Computed values

compound & symmetry & theory & field gradient Vzz (Sc) [×10²¹ V/m²] & field gradient's asymmetry (Sc) & quadrupole coupling size (Sc) [MHz] & highest NQR line (Sc) [MHz] & field gradient Vzz (Ga) [×10²¹ V/m²] & field gradient's asymmetry (Ga) \\
\hline
ScGaS2 & P63/mmc & r2SCAN & 0.05 & 0.00 & 0.264 & 0.057 & -1.35 & 0.00 \\